DFT results

At the r2SCAN with a full core hole level, an O atom (of a hydroxyl; neighbours Ga at 1.87 Å (which has 4 O), Ga at 1.90 Å (4 O); H at 1.000 Å; 1.0 Å from the defect) at interstitial H (charge +1; as a hydroxyl; nearest metals Ga at 2.5 Å, Ga at 2.5 Å, Zn at 2.6 Å, In at 2.9 Å and In at 3.2 Å) in low-density amorphous InGaZnO4 (4.75 g/cm³) (broadening of 1 eV, energy axis shifted so the ZnO peak matches experiment) (remark: not checked against measurements; a learned potential made the glass; the structure isn't a minimum in HSE06) shows a peak cross-section of the O K-edge absorption (the only peak) of 1.65 Mb.